We ran rev-vdW-DF2 on an ordered monolayer of the phosphonic acid C11H25O3P (R-PO(OH)2 → RPO3H* + ½ H2, R = undecyl) on bare Cu(100) (5.26 molecules per nm², 2 per cell) (remark: this kind of calculation missed its lab check; such changes were mostly too negative; a proton has passed between the heads, so the equation gives their average form) and found that its change in work function after coating (Δφ) is -0.84 eV.
When an ordered monolayer of the carboxylic acid C7H6O2 (R-COOH → RCOO* + H*, R = phenyl, H* on a surface anion) on bare anatase TiO2(101) (5.17 molecules per nm², 2 per cell) is calculated with BEEF-vdW on rev-vdW-DF2 geometries (remark: this kind of calculation missed its lab check; such changes were mostly too negative; protons moved, so the layer isn't quite the equation's product), the ΔWF upon coating (vacuum-level offset, band bending not included) is -2.09 eV.
When an ordered monolayer of the phosphonic acid C10H6F17O3P (R-PO(OH)2 → RPO3* + H2, R = 1H,1H,2H,2H-perfluorodecyl) on bare Ru(0001) (3.17 molecules per nm², 2 per cell) is calculated with BEEF-vdW on rev-vdW-DF2 geometries (remark: this kind of calculation missed its lab check; such changes were mostly too negative), the change in work function after coating (Δφ) is 1.04 eV.
We ran BEEF-vdW on rev-vdW-DF2 geometries on an ordered monolayer of the thiol C11H24S (R-SH → RS* + ½ H2, R = undecyl) on pristine (111) facet of Au (4.58 molecules per nm², 1 per cell) (remark: this kind of calculation missed its lab check; without the metal adatoms that real thiolates bind; such changes were mostly too negative; without the herringbone reconstruction) and found that its change in work function after coating (Δφ) is -1.28 eV.
When an ordered monolayer of the amine C6H7N (R-NH2 → RNH2*, R = phenyl) on pristine (001) facet of monoclinic-phase HfO2 (3.79 molecules per nm², 2 per cell) is calculated with r2SCAN+rVV10 on rev-vdW-DF2 geometries (remark: this kind of calculation missed its lab check; such changes were mostly too negative), the ΔWF upon coating (vacuum-level offset, band bending not included) is -1.82 eV.
When an ordered monolayer of the phosphonic acid C8H19O3P (R-PO(OH)2 → RPO3H* + H*, R = octyl, H* on a surface anion) on clean (0001) facet of α-phase Al2O3 (2.56 molecules per nm², 1 per cell) is calculated with BEEF-vdW on rev-vdW-DF2 geometries (remark: this kind of calculation missed its lab check; such changes were mostly too negative; protons moved, so the layer isn't quite the equation's product; includes a rearrangement of the surface), the ΔWF upon coating (vacuum-level offset, band bending not included) is -0.29 eV.
When an ordered monolayer of the phosphonic acid C12H11O3P (R-PO(OH)2 → RPO3H* + ½ H2, R = biphenyl-4-yl) on pristine (110) facet of Mo (3.58 molecules per nm², 1 per cell) is calculated with r2SCAN+rVV10 on rev-vdW-DF2 geometries (remark: this kind of calculation missed its lab check; such changes were mostly too negative), the change in work function after coating (Δφ) is -1.96 eV.
We ran r2SCAN+rVV10 on rev-vdW-DF2 geometries on an ordered monolayer of the sulfonic acid C12H26O3S (R-SO3H → RSO3* + ½ H2, R = dodecyl) on uncoated TiN(100) substrate (3.2 molecules per nm², 2 per cell) (remark: this kind of calculation missed its lab check; such changes were mostly too negative) and found that its change in work function after coating (Δφ) is 1.08 eV.
When an ordered monolayer of the thiol C8H18S (R-SH → RS* + ½ H2, R = octyl) on pristine (110) facet of W (3.54 molecules per nm², 1 per cell) is calculated with optB88-vdW on rev-vdW-DF2 geometries (remark: this kind of calculation missed its lab check; such changes were mostly too negative; noisy by about 0.05 eV), the change in work function after coating (Δφ) is -2.09 eV.